| Crystal | Case | Functional | Remark | Result |
|---|---|---|---|---|
| reaction CH3C(CH2)CHC(CH3)CH2O* → dmpd* + O* on Ru(0001) | dmpd: 2,4-dimethylpentadienyl | harmonic transition-state theory on RPBE//rev-vdW-DF2 | - | log10 of the forward rate constant in s⁻¹ at 200 °C 7.0; log10 of the forward rate constant in s⁻¹ at 300 °C 8.2; log10 of the forward rate constant in s⁻¹ at 400 °C 9.0; log10 of the reverse rate constant in s⁻¹ at 300 °C, per site at unit coverages -2.5 |
| elementary step HN(CH₃)₂* + * → CH₃NHCH₂* + H* on Mo(110) | - | harmonic transition-state theory on r2SCAN+rVV10//rev-vdW-DF2 | the same calculation in rev-vdW-DF2 missed its lab check on barriers | log10 of the forward rate constant in s⁻¹ at 200 °C 7.1; log10 of the forward rate constant in s⁻¹ at 300 °C 8.1; log10 of the forward rate constant in s⁻¹ at 400 °C 8.7; log10 of the reverse rate constant in s⁻¹ at 300 °C, per site at unit coverages 0.5; common logarithm of the reaction probability per molecule striking the surface from the gas at 300 °C 0.0 |